Within scalar-relativistic r2SCAN, an isolated neutral Cs–Cs atom pair (zero of energy at infinitely separated atoms, lowest electronic state obtained) (remark: not checked against measurements) is found to have an interaction energy at a separation of 3.75 Å of 0.031 eV and an interaction energy at a separation of 4 Å of -0.110 eV.
Within scalar-relativistic MP2, an isolated neutral Be–As atom pair (lowest state identified, atoms colliding head-on, vs. initial relative kinetic energy) (remark: not checked against measurements) is found to have a classical turning point at 1 eV of 1.608 angstrom, a classical turning point at 3 eV of 1.487 angstrom, a classical turning point at 10 eV of 1.260 angstrom, a classical turning point at 30 eV of 0.990 angstrom, a classical turning point at 100 eV of 0.707 angstrom and a classical turning point at 300 eV of 0.506 angstrom.